{"compound": "lead sulphide (PbS)", "system": "2D form", "method": "PBEsol", "lowest zone-center optical phonon frequency (negative if imaginary) [cm^-1]": 37.02}